Computed values

When an N atom (in a molecule with no bond to the surface; bonded to 2 C and Si) of intact adsorbed SiMe3(NEt2) on Ru(0001) slab with H adatoms in threefold fcc sites at full monolayer coverage (coverage 0.99 per nm²) is calculated with PBEsol ΔSCF on r²SCAN+rVV10 geometries (remark: its lab check passed, but had no case like this; at best metastable, as a reacted form is lower; the hole is probably overscreened in this small cell), the EB(N 1s) (EF = 0, calibrated to one experimental line) is 397.76 eV.
We ran HSE06 ΔSCF on r²SCAN+rVV10 geometries on an N atom (bonded to 2 C and Zr; one of 2 alike) of intact adsorbed ZrCp(NMe2)3 on F-terminated m-HfO2(-111) (18.3 F nm⁻²) (coverage 0.76 per nm²) (remark: its lab check passed, but had no case like this; the surface is metastable, as it has a lower form; partly dissociated, with a bond stretched by over 18%; a bond of the surface opens) and found that its N 1s binding energy (referenced to the vacuum level of the adsorbate-free surface, calibrated to one measured line) is 404.38 eV.
We ran RPBE ΔSCF on r²SCAN+rVV10 geometries on an N atom (in C6H18HfN3; bonded to 2 C and Hf; one of 2 alike) of the adsorbed product of the step Hf(NMe2)4 → Hf(NMe2)3* + NMe2* on W(110), with half a layer of O in threefold hollows (2×1) (coverage 0.88 per nm²) (remark: its lab check passed, but had no case like this; the product may have lower forms; the hole is probably overscreened in this small cell) and found that its EB(N 1s) (EF = 0, calibrated to one experimental line) is 398.06 eV.
We ran PBEsol ΔSCF on r²SCAN geometries on an N atom (bonded to 1 C at 1.39 Å, 2 Ti at 1.99 to 2.27 Å and 1 Ta at 2.21 Å; bonded to the added C; 1.4 Å outside the electrode's outer plane) at C on O's site (in the electrode's outer plane) in a stack of amorphous Ta2O5 layer between (001)-oriented TiN electrodes with an additional 5.2 oxygen atoms per square nanometre (remark: atoms' shifts narrowly missed their lab check; one small model of the interface; includes a wider rearrangement of the stack; atoms move off their sites) and found that its N 1s core-electron binding energy (CEBE) from the Fermi level, with one-line calibration to experiment is 397.43 eV, its N 1s core-level shift (CLS) referenced to the mean binding energy within the electrode in the absence of the defect is -0.05 eV, its nitrogen 1s chemical shift excluding final-state screening, referred to the average photoemission line inside the electrode when the defect is not present is -0.10 eV and its ΔEB(N 1s), final-state component, with zero at the mean line inside the electrode of the defect-free stack is 0.05 eV.
We ran r²SCAN ΔSCF on r²SCAN+rVV10 geometries on an N atom (in C12H29N3Ta; bonded to 2 C and Ta; one of 2 alike) of reacted Ta(NtBu)(NEt2)3 (split into C12H29N3Ta (on Si) and C4H10N (on Si)) on bare (100)-oriented silicon surface with asymmetric dimers in a primitive (2×2) pattern (coverage 0.42 per nm²) (remark: its lab check passed, but had no case like this; other products may be lower) and found that its N 1s binding energy (referenced to the vacuum level of the adsorbate-free surface, calibrated to one measured line) is 403.64 eV.
We ran r²SCAN ΔSCF on r²SCAN+rVV10 geometries on an N atom (bonded to 2 C and Hf) of intact adsorbed Hf(NEtMe)4 on bare NiSi(010), in the setting Pnma, whose b is the shortest axis (coverage 0.44 per nm²) (remark: its lab check passed, but had no case like this; the thin slab distorts; the surface is metastable, as it has a lower form; a charge-transfer final state, so the main line may lie higher) and found that its EB(N 1s) (EF = 0, calibrated to one experimental line) is 398.62 eV.
We ran r²SCAN ΔSCF on r²SCAN+rVV10 geometries on an N atom (in C8H24HfN4; bonded to 2 C and Hf, and to Ge of the surface) of reacted Hf(NMe2)4 (turned into C8H24ClHfN4 (with Cl from the slab, on Ge)) on Ge(100)-(2×1), with one Cl on each dimer atom (coverage 0.78 per nm²) (remark: its lab check passed, but had no case like this; other products may be lower) and found that its N 1s binding energy (referenced to the vacuum level of the adsorbate-free surface, calibrated to one measured line) is 404.35 eV.
When a surface N atom (bonded to 3 Si; 2.0 Å below the adsorbate-free surface's top heavy atom) beside reacted ZrCl4 (split into Cl2Zr (on N and Si) and 2 × Cl (on Si)) on clean β-Si3N4(10-10) slab (coverage 0.76 per nm²) is calculated with r²SCAN ΔSCF on r²SCAN+rVV10 geometries (remark: its lab check passed, but had no case like this; other products may be lower), the N 1s binding energy (referenced to the vacuum level of the adsorbate-free surface, calibrated to one measured line) is 403.68 eV, the XPS chemical shift of N 1s from the substrate component is 0.17 eV, the initial-state component of the N 1s binding energy shift with respect to the substrate line is 0.35 eV and the N 1s core-level shift from the substrate line (final-state part only) is -0.18 eV.
We ran r²SCAN ΔSCF on r²SCAN+rVV10 geometries on an N atom (in C8H21N2Si; bonded to H, C and Si; donating an H bond to O) of reacted SiH2(NHtBu)2 (split into C8H21N2Si (on O) and H (on Mo)) on half-monolayer (2×1) phase of O in triply coordinated sites on Mo(110) (coverage 0.55 per nm²) (remark: its lab check passed, but had no case like this; other products may be lower) and found that its EB(N 1s) (EF = 0, calibrated to one experimental line) is 398.54 eV.
We ran HSE06 ΔSCF on r²SCAN+rVV10 geometries on an N atom (bonded to 2 C and Si, and to Mg of the surface; one of 2 alike) of intact adsorbed SiMe2(NMe2)2 on clean (100)-oriented MgO surface (coverage 0.71 per nm²) (remark: its lab check passed, but had no case like this) and found that its N 1s binding energy (referenced to the vacuum level of the adsorbate-free surface, calibrated to one measured line) is 404.03 eV.
We ran HSE06 ΔSCF on r²SCAN+rVV10 geometries on an N atom (bonded to 3 C and Al) of intact adsorbed AlH3(NMe3) on hydroxylated α-Al2O3(0001), with 15.3 bridging OH per nm² (coverage 0.73 per nm²) (remark: its lab check passed, but had no case like this) and found that its N 1s binding energy (referenced to the vacuum level of the adsorbate-free surface, calibrated to one measured line) is 404.96 eV.
We ran r²SCAN ΔSCF on r²SCAN+rVV10 geometries on a surface N atom (bonded to 2 Al, and to C of the adsorbate; 0.1 Å above the adsorbate-free surface's top heavy atom) beside intact adsorbed Mo(CO)6 on clean (10-10)-oriented AlN surface (coverage 1.08 per nm²) (remark: its lab check passed, but had no case like this; a bond of the surface opens) and found that its N 1s binding energy (referenced to the vacuum level of the adsorbate-free surface, calibrated to one measured line) is 401.52 eV, its XPS chemical shift of N 1s from the substrate component is 0.41 eV, its initial-state component of the N 1s binding energy shift with respect to the substrate line is 0.32 eV and its N 1s core-level shift from the substrate line (final-state part only) is 0.09 eV.
We ran HSE06 ΔSCF on r²SCAN+rVV10 geometries on an N atom (in a molecule with no bond to the surface; bonded to 2 H and N; accepting an H bond from O) of intact adsorbed tBuNHNH2 on SiO2(101) (α-cristobalite, single SiOH: 4.9 nm⁻²) (coverage 0.61 per nm²) (remark: its lab check passed, but had no case like this) and found that its N 1s binding energy (referenced to the vacuum level of the adsorbate-free surface, calibrated to one measured line) is 406.21 eV.
When an N atom (in C4H13N2Si; bonded to 2 C and Si) of the adsorbed product of the step O-H* + SiH(NMe2)3 → O-SiH(NMe2)2* + HNMe2 on hydroxylated wurtzite ZnO(10-10), with 3.0 terminal OH, 3.0 bridging OH and 3.0 H2O per nm² (coverage 0.75 per nm²) is calculated with r²SCAN ΔSCF on r²SCAN+rVV10 geometries (remark: its lab check passed, but had no case like this; the product may have lower forms), the N 1s binding energy (referenced to the vacuum level of the adsorbate-free surface, calibrated to one measured line) is 403.25 eV.
When an N atom (in C6H18N3Ti; bonded to 2 C and Ti; accepting an H bond from N; one of 2 alike) of the adsorbed product of the step N-Ti(NEtMe)3* + NH3 → N-Ti(NH2)(NEtMe)2* + HNEtMe (earlier: Ti(NEtMe)4 binds at N-H and loses NEtMe as HNEtMe) on TiN(111), with a full layer of NH in the places of the next N (coverage 1.08 per nm²) is calculated with RPBE ΔSCF on r²SCAN+rVV10 geometries (remark: its lab check passed, but had no case like this; an idealized termination; the product may have lower forms; the hole is probably overscreened in this small cell), the EB(N 1s) (EF = 0, calibrated to one experimental line) is 397.87 eV and the XPS chemical shift of N 1s from the substrate component is 0.65 eV.
We ran PBEsol ΔSCF on r²SCAN+rVV10 geometries on an N atom (in C6H7N; bonded to 2 H and C, and to Zn of the surface; donating an H bond to S) of reacted aniline (bonded to the surface, from which H2S came loose) on zinc-blende ZnS(110) with one H2S per top-layer Zn, one third dissociated to SH + H (coverage 0.82 per nm²) (remark: its lab check passed, but had no case like this; the surface is metastable, as it has a lower form; other products may be lower) and found that its N 1s binding energy (referenced to the vacuum level of the adsorbate-free surface, calibrated to one measured line) is 404.69 eV.
When an N atom (bonded to 2 H, and to 2 Cu of the surface) of intact adsorbed NH2 on pristine copper (100) substrate (coverage 0.99 per nm²) is calculated with RPBE ΔSCF on r²SCAN+rVV10 geometries, the EB(N 1s) (EF = 0, calibrated to one experimental line) is 397.61 eV.
We ran r²SCAN ΔSCF on an N atom (bonded to 5 Ti at 2.06 to 2.10 Å; 2.2 Å from the defect's centre; 4.3 Å into the electrode from the electrode's outer plane) at a Ti vacancy (4.3 Å into the electrode from the electrode's outer plane) in a stack of monoclinic ZrO2(010) between TiN(001) electrodes with 5.5 more O per nm² (remark: atoms' shifts narrowly missed their lab check; one small model of the interface) and found that its N 1s core-electron binding energy (CEBE) from the Fermi level, with one-line calibration to experiment is 396.52 eV and its N 1s core-level shift (CLS) referenced to the mean binding energy within the electrode in the absence of the defect is -0.66 eV.